Simulation summary

orthorhombic PbTi2O5 (#59)
functional: r2SCAN+U
net magnetic moment: 0.00 μB/atom